Simulation summary

r²SCAN+rVV10 run on hydroxylated α-cristobalite SiO2(101) (single silanols, 4.9 OH/nm²), reaction O-H* + SiF4 → O-SiF3* + HF (first ligand exchange), A_cell = 1.63 nm² finished: highest occupied level of the slab (before the step, relative to vacuum) = -8.31 eV, lowest unoccupied level of the slab (before the step, relative to vacuum) = -1.59 eV, change in the cell's outward dipole (at the transition state, from the surface before the step) = -0.59 e Å
r²SCAN+rVV10 run on Si(100)-(2×1):Cl with one Cl per dimer atom, etch step Cl2(g) → Cl (held as an anion, near the surface but with no covalent bond to it) + Cl (on the site's own Si and its neighbour Ge), with the surface's Si-Ge parted (the first reaction of Cl2 near the Si-Ge back bond of (*Ge)2(*GeCl)SiCl; Ge in place of three of the site's Si neighbours), A_cell = 1.18 nm² (remark: its k-points omit Γ, so the gap may be too wide) finished: highest occupied level of the slab (before the step, relative to vacuum) = -6.22 eV, lowest unoccupied level of the slab (before the step, relative to vacuum) = -4.70 eV